Computed values

We ran DFT-r2SCAN on Sc3O2S2 (P-6m2) and found that its magnetic moment per atom is 0.0 μB per atom.
We ran r²SCAN+rVV10 on MnAlSi (P4/mmm) and found that its magnetic moment per atom is 0.0 μB per atom.
When Si3Te2O12 (R-3) is calculated with DFT-r2SCAN, the magnetic moment per atom is 0.0 μB per atom.
When Al2Te3 (P31) is calculated with DFT-HSE06, the magnetic moment per atom is 0.0 μB per atom.
We ran DFT-r2SCAN on AgCuZn2Au2Si2Te8 (P-4) and found that its magnetic moment per atom is 0.0 μB per atom.
When CdZnP4 (Pc) is calculated with DFT-r2SCAN, the magnetic moment per atom is 0.0 μB per atom.
We ran r²SCAN+rVV10 on PbPtO2 (Imma) and found that its magnetic moment per atom is 0.0 μB per atom.
When Sr2PdO3 (Immm) is calculated with DFT-r2SCAN, the magnetic moment per atom is 0.0 μB per atom.
When AgCd3 (Pmmn) is calculated with DFT-r2SCAN, the magnetic moment per atom is 0.0 μB per atom.
When NaSbO2 (Cc) is calculated with r²SCAN+rVV10, the magnetic moment per atom is 0.0 μB per atom.
We ran r²SCAN+U on Ni4SiO7 (P63) and found that its magnetic moment per atom is 0.0 μB per atom.
When CdAlSbSe (R3m) is calculated with r²SCAN+rVV10, the magnetic moment per atom is 0.0 μB per atom.
We ran r²SCAN+rVV10 on TlIn3P4 (P-43m) and found that its magnetic moment per atom is 0.0 μB per atom.
When Mo2N (I41/amd) is calculated with DFT-r2SCAN, the magnetic moment per atom is 0.0 μB per atom.
We ran rev-vdW-DF2 on Si2AsP (P-6m2) and found that its magnetic moment per atom is 0.0 μB per atom.
When CoAl5Te3O18 (P42nm) is calculated with DFT-r2SCAN, the magnetic moment per atom is 0.0 μB per atom.